TM predicts that AgS4ScSn (space group Imma, no. 74) has a theoretical lowest direct band-gap energy E_dir of 0.267 eV.
SCAN predicts that Mg2HfGeO6 (space group R3) (+3.6% uniaxial strain along [0001], other dimensions held) has a theoretical lowest direct band-gap energy E_dir of 4.524 eV.
DD-r²SCANH predicts that C8H4N2Se2 (space group P2_1/c, no. 14) (on the lattice of C8H4N2S2) has a theoretical lowest direct band-gap energy E_dir of 4.668 eV.
HSE06+D3(BJ) predicts that C2HCl5 (space group Pnma, no. 62) (+2.4% uniaxial strain along [001], other dimensions held) has a theoretical lowest direct band-gap energy E_dir of 6.110 eV.